Calculated properties

ωB97M-V//r²SCAN+rVV10 predicts that the etch reaction ZrF4(s) + 3 H2O(g) → ZrF(OH)3(g) + 3 HF(g) of bulk solid phase of ZrF4 (C2/c) (remark: only r2SCAN+rVV10 has a lab check's verdict) has an overall reaction energy per atom removed of 4.21 eV.

ωB97M-V//r²SCAN+rVV10 gives the etch reaction MgCl2(s) + CH3COOH(g) → MgCl(CH3COO)(g) + HCl(g) of bulk solid phase of MgCl2 (R-3m) (remark: only r2SCAN+rVV10 has a lab check's verdict) an overall reaction energy per atom removed of 2.45 eV.

ωB97M-V//r²SCAN+rVV10 gives the reaction Al* + 3 F* + TMEDA(g) → Al vacancy + AlF3(TMEDA)(g) (TMEDA = tetramethylethylenediamine) at a top Al atom (originally bonded to 6 F) on alpha-AlF3 (01-12), 6-fold coordinated site (cell area 1.92 nm²) (remark: not checked against measurements) an overall reaction energy per atom removed of 3.28 eV.

ωB97M-V//r²SCAN+rVV10 gives the reaction Ga* + 3 F* + 3 SiBr4(g) → GaBr3(g) + 3 SiFBr3(g) at the added Ga atom (originally bonded to 6 F) on GaF3(01-12) slab with one more GaF3 unit (cell area 2.01 nm²) (remark: r2SCAN+rVV10 missed its lab check on which materials etch) an overall reaction energy per atom removed of -0.39 eV.

RPBE//r²SCAN+rVV10 predicts that the reaction Si* + 4 Hacac(g) → Si vacancy holding 4 H + Si(acac)4(g) at a top Si atom (originally bonded to 4 O) on amorphous SiO2 with 1.4 free OH per nm² (1.45 nm² cell) (remark: r2SCAN+rVV10 missed its lab check on which materials etch; a state may be metastable; another Si also takes a fifth neighbour, which the equation doesn't show; one patch of a glass that a learned potential made; the site is in a strained three-membered ring; the surface is metastable, as it has a lower form) has an overall reaction energy per atom removed of 0.97 eV.

rev-vdW-DF2//r²SCAN+rVV10 gives the reaction La* + 3 Cl* + 3 H2O(g) → La vacancy + La(OH)3(g) + 3 HCl(g) at a top La atom (originally bonded to 8 Cl) on (10-10)-oriented LaCl3 surface (cell area 1.96 nm²) (remark: r2SCAN+rVV10 missed its lab check on which materials etch) an overall reaction energy per atom removed of 6.28 eV.

HSE06-D3(BJ)//r²SCAN+rVV10 gives the reaction Cu* + I* + 2 PMe3(g) → Cu vacancy + CuI(PMe3)2(g) at a top Cu atom (originally bonded to 3 I) on (110)-oriented CuI surface (cell area 1.52 nm²) (remark: not checked against measurements; includes a rearrangement of the surface; the vacancy's form may be peculiar to r2SCAN+rVV10) an overall reaction energy per atom removed of 1.20 eV.

ωB97M-V//r²SCAN+rVV10 predicts that the reaction Mg* + 2 HCl(g) + 2 N2H4(g) → Mg vacancy holding 2 H + MgCl2(N2H4)2(g) at a top Mg atom (originally bonded to 5 O) on bare (100) facet of MgO (cell area 1.41 nm²) (remark: not checked against measurements) has an overall reaction energy per atom removed of -1.59 eV.

ωB97M-V//r²SCAN+rVV10 gives the reaction Sn* + 4 F* + 2 SiBr4(g) → Sn vacancy + SnF2Br2(g) + 2 SiFBr3(g) at a top Sn atom (originally bonded to 5 O and 1 F) on fluorinated rutile SnO2(110), with 9.3 F per nm² (1.29 nm² cell) (remark: r2SCAN+rVV10 missed its lab check on which materials etch; sensitive to the slab's thickness) an overall reaction energy per atom removed of 3.71 eV.

RPBE//r²SCAN+rVV10 gives the etch reaction CdF2(s) + 2 C2H6(g) → Cd(C2H5)2(g) + 2 HF(g) of bulk solid phase of CdF2 (Fm-3m) (remark: only r2SCAN+rVV10 has a lab check's verdict) an overall reaction energy per atom removed of 3.20 eV.

rev-vdW-DF2//r²SCAN+rVV10 predicts that the reaction Sn* + 4 F* + CH3SH(g) → Sn vacancy + SnF3(SCH3)(g) + HF(g) at a top Sn atom (originally bonded to 6 F) on (001)-oriented SnF4 surface (cell area 1.65 nm²) (remark: r2SCAN+rVV10 missed its lab check on which materials etch) has an overall reaction energy per atom removed of 2.88 eV.

RPBE//r²SCAN+rVV10 predicts that the reaction La* + 3 HCl(g) + pyridine(g) → La vacancy holding 3 H + LaCl3(py)(g) (py = pyridine) at a top La atom (originally bonded to 6 O) on bare hexagonal La2O3(0001) (1.20 nm² cell) (remark: not checked against measurements) has an overall reaction energy per atom removed of -2.72 eV.

r²SCAN+rVV10 predicts that the reaction Hf* + 4 F* + 2 iPrOH(g) → Hf vacancy + HfF2(OiPr)2(g) + 2 HF(g) at a top Hf atom (originally bonded to 6 F; already out on the surface, 6.3 Å from its lattice site) on fluorinated monoclinic HfO2(-111), with 18.3 F per nm² (in a rebuilt form of the surface, 1.31 nm² cell) (remark: this method missed its lab check on which materials etch; the surface has many rebuilt forms, and lower ones may exist; the surface is metastable, as it has a lower form) has an overall reaction energy per atom removed of 3.34 eV.

rev-vdW-DF2//r²SCAN+rVV10 predicts that the etch reaction CrF3(s) + 3 Hhfac(g) → Cr(hfac)3(g) + 3 HF(g) of bulk solid phase of CrF3 (R-3c) (remark: only r2SCAN+rVV10 has a lab check's verdict) has an overall reaction energy per atom removed of 0.46 eV.

r²SCAN+rVV10 gives the etch reaction MnCl2(s) + CNCH3(g) → MnCl2(CNCH3)(g) of bulk solid phase of MnCl2 (R-3m) an overall reaction energy per atom removed of 1.29 eV.

r²SCAN+rVV10 gives the reaction Hf* + 4 F* + 2 SiCl4(g) → Hf vacancy + HfF2Cl2(g) + 2 SiFCl3(g) at a top Hf atom (originally bonded to 6 F) on (-111)-oriented HfF4 surface (cell area 1.78 nm²) (remark: this method missed its lab check on which materials etch) an overall reaction energy per atom removed of 2.24 eV.

r²SCAN+rVV10 predicts that the reaction Hf* + 4 Cl* + 3 Hdmae(g) → Hf vacancy + HfCl(dmae)3(g) + 3 HCl(g) (dmae = 2-dimethylaminoethoxide) at a top Hf atom (originally bonded to 4 O and 3 Cl) on chlorinated m-HfO2(-111), Cl areal density 9.2 × 10¹⁴ cm⁻² (cell area 1.31 nm²) (remark: this method missed its lab check on which materials etch; includes the strain of a crowded layer; may include a rearrangement of the surface) has an overall reaction energy per atom removed of 0.89 eV.

rev-vdW-DF2//r²SCAN+rVV10 gives the reaction Hf* + 4 F* + CO(g) → Hf vacancy + HfF4(CO)(g) at a top Hf atom (originally bonded to 6 F) on HfOF2 (amorphous) (cell area 1.39 nm²) (remark: not checked against measurements; one site of one small amorphous model) an overall reaction energy per atom removed of 1.97 eV.

RPBE//r²SCAN+rVV10 predicts that the reaction La* + 3 F* + 2 CF3COOH(g) → La vacancy + LaF(CF3COO)2(g) + 2 HF(g) at a top La atom (originally bonded to 9 F) on (0001)-oriented LaF3 surface (cell area 1.33 nm²) (remark: r2SCAN+rVV10 missed its lab check on which materials etch) has an overall reaction energy per atom removed of 2.98 eV.

HSE06-D3(BJ)//r²SCAN+rVV10 predicts that the etch reaction 1/2 Y2O3(s) + 3 CH3OH(g) → Y(OCH3)3(g) + 1.5 H2O(g) of bulk solid phase of Y2O3 (Ia-3) (remark: only r2SCAN+rVV10 has a lab check's verdict) has an overall reaction energy per atom removed of 2.97 eV.

ωB97M-V//r²SCAN+rVV10 predicts that the reaction Ni* + 2 F* + H(Me2amd)(g) → Ni vacancy + NiF(Me2amd)(g) + HF(g) (Me2amd = N,N'-dimethylacetamidinate) at a top Ni atom (originally bonded to 5 F) on (110)-oriented NiF2 surface (cell area 1.20 nm²) (remark: r2SCAN+rVV10 missed its lab check on which materials etch) has an overall reaction energy per atom removed of 5.27 eV.

RPBE//r²SCAN+rVV10 predicts that the reaction Pd* + 2 Cl* + 2 PEt3(g) → Pd vacancy + PdCl2(PEt3)2(g) at a top Pd atom (originally bonded to 4 Cl) on α-PdCl2(110) slab (cell area 1.55 nm²) (remark: not checked against measurements) has an overall reaction energy per atom removed of -1.42 eV.

HSE06-D3(BJ)//r²SCAN+rVV10 gives the etch reaction ScF3(s) + 3 iPrOH(g) → Sc(OiPr)3(g) + 3 HF(g) of bulk ScF3 (Pm-3m) (remark: only r2SCAN+rVV10 has a lab check's verdict) an overall reaction energy per atom removed of 5.15 eV.

rev-vdW-DF2//r²SCAN+rVV10 predicts that the etch reaction BaF2(s) + H(Me2amd)(g) → BaF(Me2amd)(g) + HF(g) (Me2amd = N,N'-dimethylacetamidinate) of bulk solid phase of BaF2 (Fm-3m) (remark: only r2SCAN+rVV10 has a lab check's verdict) has an overall reaction energy per atom removed of 4.33 eV.

rev-vdW-DF2//r²SCAN+rVV10 gives the reaction Al* + 3 F* + 3 CH3SH(g) → Al vacancy + Al(SCH3)3(g) + 3 HF(g) at a top Al atom (originally bonded to 3 F and 3 O) on (0001) surface of fluorinated α-Al2O3, 10.2 F atoms/nm² (for a reconstructed variant of the surface, lateral cell area 1.37 nm²) (remark: r2SCAN+rVV10 missed its lab check on which materials etch; the surface has many rebuilt forms, and lower ones may exist) an overall reaction energy per atom removed of 6.29 eV.

ωB97M-V//r²SCAN+rVV10 predicts that the etch reaction CaO(s) + 2 HCl(g) + TMEDA(g) → CaCl2(TMEDA)(g) + H2O(g) (TMEDA = tetramethylethylenediamine) of bulk CaO (Fm-3m) (remark: only r2SCAN+rVV10 has a lab check's verdict) has an overall reaction energy per atom removed of -1.16 eV.

rev-vdW-DF2//r²SCAN+rVV10 predicts that the reaction Fe* + 3 Hhfac(g) → Fe vacancy holding 3 H + Fe(hfac)3(g) at a top Fe atom (originally bonded to 5 O) on clean α-Fe2O3(01-12) (cell area 1.35 nm²) (remark: r2SCAN+rVV10 missed its lab check on which materials etch; another spin state is close in energy) has an overall reaction energy per atom removed of -1.14 eV.

RPBE//r²SCAN+rVV10 predicts that the reaction Cu* + 2 Cl* + 2 CNCH3(g) → Cu vacancy + CuCl2(CNCH3)2(g) at a top Cu atom (originally bonded to 4 Cl) on (001)-oriented CuCl2 surface (cell area 1.67 nm²) (remark: not checked against measurements; a lower magnetic state may exist; its electronic state is in doubt) has an overall reaction energy per atom removed of -0.21 eV.

ωB97M-V//r²SCAN+rVV10 predicts that the reaction Sr* + 2 F* + 2 Si(CH3)3(OCH3)(g) → Sr vacancy + Sr(OCH3)2(g) + 2 SiF(CH3)3(g) at a top Sr atom (originally bonded to 7 F) on (111)-oriented SrF2 surface (cell area 1.29 nm²) (remark: r2SCAN+rVV10 missed its lab check on which materials etch) has an overall reaction energy per atom removed of 7.25 eV.

RPBE//r²SCAN+rVV10 gives the etch reaction CuCl(s) + HCOOH(g) → Cu(HCOO)(g) + HCl(g) of bulk CuCl (F-43m) (remark: only r2SCAN+rVV10 has a lab check's verdict) an overall reaction energy per atom removed of 2.12 eV.

ωB97M-V//r²SCAN+rVV10 gives the reaction In* + 3 F* + 2 N2H4(g) → In vacancy + InF3(N2H4)2(g) at a top In atom (originally bonded to 6 F) on (01-12)-oriented InF3 surface (cell area 1.17 nm²) (remark: not checked against measurements) an overall reaction energy per atom removed of 2.08 eV.

HSE06-D3(BJ)//r²SCAN+rVV10 gives the etch reaction CuBr(s) + Hacac(g) → Cu(acac)(g) + HBr(g) of bulk solid phase of CuBr (F-43m) (remark: only r2SCAN+rVV10 has a lab check's verdict) an overall reaction energy per atom removed of 3.19 eV.